Calculations on the MgCeSn2(100) surface [#121] (film thickness 8.2 Å) with GGA-PBEsol yield a mean distance to the nearest neighbour of 2.982 Å, a distance between the film's outermost nuclei of 7.233 Å and a shortest distance between two atoms of 2.896 Å.